compound  symmetry  method  remark  result
B20 PtAl  P213  r²SCAN + Boltzmann transport with electron-phonon scattering  this method missed its lab check  phonon-limited electrical resistivity at 295 K 22.6 uOhm cm; electron mean free path λ at 295 K, from the ρλ product and the phonon-limited resistivity 16.5 nm
RhTe  P63/mmc  RPBE + Boltzmann transport with electron-phonon scattering  the same calculation in r2SCAN missed its lab check  ρ_a(295 K), phonon-limited 26.5 uOhm cm; ρ_c(295 K), phonon-limited 23.5 uOhm cm; 295 K lattice-scattering resistivity ρ_ph (harmonic mean over the three principal axes) 25.4 uOhm cm; electron mean free path λ at 295 K, from the ρλ product and the phonon-limited resistivity 4.00 nm
LaNi₂Si  R3̄m  PBEsol + Boltzmann transport with electron-phonon scattering  the same calculation in r2SCAN missed its lab check  ρ_a(295 K), phonon-limited 14.2 uOhm cm; ρ_c(295 K), phonon-limited 46.8 uOhm cm; 295 K lattice-scattering resistivity ρ_ph (harmonic mean over the three principal axes) 18.4 uOhm cm; electron mean free path λ at 295 K, from the ρλ product and the phonon-limited resistivity 5.61 nm
TiAl3-type TaNi₃  -  r²SCAN + Boltzmann transport  this method missed its lab check  ρ_a(295 K), phonon-limited 8.71 uOhm cm; ρ_c(295 K), phonon-limited 11.5 uOhm cm; ρ_ph,avg at 295 K (average over directions) 9.48 uOhm cm
Cu₂Al₃  P3̄m1  PBEsol + Boltzmann transport  the same calculation in r2SCAN missed its lab check  ρ_a(295 K), phonon-limited 6.76 uOhm cm; ρ_c(295 K), phonon-limited 8.41 uOhm cm; ρ_ph,avg at 295 K (average over directions) 7.24 uOhm cm
NbRh3  Pm-3m  PBEsol + Boltzmann transport with electron-phonon scattering  the same calculation in r2SCAN missed its lab check  phonon-limited electrical resistivity at 295 K 8.02 uOhm cm; electron mean free path λ at 295 K, from the ρλ product and the phonon-limited resistivity 11.5 nm
ZrCu₂Cd  Fm3̄m  PBEsol + Boltzmann transport with electron-phonon scattering  the same calculation in r2SCAN missed its lab check  phonon-limited electrical resistivity at 295 K 16.2 uOhm cm; electron mean free path λ at 295 K, from the ρλ product and the phonon-limited resistivity 9.70 nm
C15 Al₂Y  -  RPBE + Boltzmann transport  the same calculation in r2SCAN missed its lab check  phonon-limited electrical resistivity at 295 K 31.3 uOhm cm; phonon-limited electrical resistivity at 373 K 40.0 uOhm cm; phonon-limited electrical resistivity at 673 K 67.5 uOhm cm
CsCl-type RuSi  -  r²SCAN + Boltzmann transport  this method missed its lab check  phonon-limited electrical resistivity at 295 K 4.27 uOhm cm; phonon-limited electrical resistivity at 373 K 5.63 uOhm cm; phonon-limited electrical resistivity at 673 K 10.7 uOhm cm
B2 IrAl  -  r²SCAN + Boltzmann transport with electron-phonon scattering  this method missed its lab check  phonon-limited electrical resistivity at 295 K 3.15 uOhm cm; electron mean free path λ at 295 K, from the ρλ product and the phonon-limited resistivity 76.2 nm
PtAg₃  Pm3̄m  PBEsol + Boltzmann transport with electron-phonon scattering  the same calculation in r2SCAN missed its lab check  phonon-limited electrical resistivity at 295 K 2.71 uOhm cm; electron mean free path λ at 295 K, from the ρλ product and the phonon-limited resistivity 35.9 nm
LaPd  Cmcm  PBEsol + Boltzmann transport  the same calculation in r2SCAN missed its lab check  ρ_a(295 K), phonon-limited 21.1 uOhm cm; electrical resistivity due to phonon scattering at 295 K, current along b 26.4 uOhm cm; ρ_c(295 K), phonon-limited 15.8 uOhm cm; ρ_ph,avg at 295 K (average over directions) 20.2 uOhm cm
MAX-phase V₂GeC  -  r²SCAN + Boltzmann transport with electron-phonon scattering  this method missed its lab check  ρ_a(295 K), phonon-limited 28.2 uOhm cm; ρ_c(295 K), phonon-limited 30.7 uOhm cm; 295 K lattice-scattering resistivity ρ_ph (harmonic mean over the three principal axes) 29.0 uOhm cm; electron mean free path λ at 295 K, from the ρλ product and the phonon-limited resistivity 3.94 nm
Nb₃Be₂  P4/mbm  r²SCAN + Boltzmann transport  this method missed its lab check; the mean free path is too short for Boltzmann transport to be reliable  ρ_a(295 K), phonon-limited 48.1 uOhm cm; ρ_c(295 K), phonon-limited 29.1 uOhm cm; ρ_ph,avg at 295 K (average over directions) 39.5 uOhm cm
B19 AuCd  Pmma  RPBE + Boltzmann transport  the same calculation in r2SCAN missed its lab check  ρ_a(295 K), phonon-limited 9.31 uOhm cm; electrical resistivity due to phonon scattering at 295 K, current along b 11.3 uOhm cm; ρ_c(295 K), phonon-limited 11.0 uOhm cm; ρ_ph,avg at 295 K (average over directions) 10.5 uOhm cm
Li₂IrIn  F4̄3m  r²SCAN + Boltzmann transport  this method missed its lab check  phonon-limited electrical resistivity at 295 K 7.60 uOhm cm; phonon-limited electrical resistivity at 373 K 9.84 uOhm cm; phonon-limited electrical resistivity at 673 K 18.4 uOhm cm
CaC2-type LaC₂  -  r²SCAN + Boltzmann transport with electron-phonon scattering  this method missed its lab check  ρ_a(295 K), phonon-limited 19.7 uOhm cm; ρ_c(295 K), phonon-limited 11.4 uOhm cm; 295 K lattice-scattering resistivity ρ_ph (harmonic mean over the three principal axes) 15.8 uOhm cm; electron mean free path λ at 295 K, from the ρλ product and the phonon-limited resistivity 7.88 nm
Li  Im3̄m  PBEsol + Boltzmann transport  -  phonon-limited electrical resistivity at 295 K 11.0 uOhm cm; phonon-limited electrical resistivity at 373 K 14.3 uOhm cm; phonon-limited electrical resistivity at 673 K 26.1 uOhm cm
CrB-type VB  -  r²SCAN + Boltzmann transport  this method missed its lab check  ρ_a(295 K), phonon-limited 13.2 uOhm cm; electrical resistivity due to phonon scattering at 295 K, current along b 8.66 uOhm cm; ρ_c(295 K), phonon-limited 8.82 uOhm cm; ρ_ph,avg at 295 K (average over directions) 9.85 uOhm cm
Al5W  P6322  PBEsol + Boltzmann transport  the same calculation in r2SCAN missed its lab check  ρ_a(295 K), phonon-limited 9.91 uOhm cm; ρ_c(295 K), phonon-limited 15.0 uOhm cm; ρ_ph,avg at 295 K (average over directions) 11.2 uOhm cm
Cu₂HfIn  Fm3̄m  r²SCAN + Boltzmann transport  this method missed its lab check  phonon-limited electrical resistivity at 295 K 12.8 uOhm cm; phonon-limited electrical resistivity at 373 K 16.3 uOhm cm; phonon-limited electrical resistivity at 673 K 29.5 uOhm cm
Cu3Au-type Pd₃Pb  -  PBEsol + Boltzmann transport with electron-phonon scattering  the same calculation in r2SCAN missed its lab check  phonon-limited electrical resistivity at 295 K 32.9 uOhm cm; electron mean free path λ at 295 K, from the ρλ product and the phonon-limited resistivity 21.4 nm
Heusler YAu₂In  Fm3̄m  PBEsol + Boltzmann transport with electron-phonon scattering  the same calculation in r2SCAN missed its lab check; the phonons aren't converged  phonon-limited electrical resistivity at 295 K 19.6 uOhm cm; electron mean free path λ at 295 K, from the ρλ product and the phonon-limited resistivity 5.85 nm
Cu3Au-type ScIr₃  -  RPBE + Boltzmann transport with electron-phonon scattering  the same calculation in r2SCAN missed its lab check  phonon-limited electrical resistivity at 295 K 23.1 uOhm cm; electron mean free path λ at 295 K, from the ρλ product and the phonon-limited resistivity 2.73 nm